DFT results

formula	space group	functional	net magnetic moment [μB per atom]
aluminum arsenite	P6322	r2SCAN+rVV10	0.00
ScMgIn	F-43m	DFT (r2SCAN)	0.00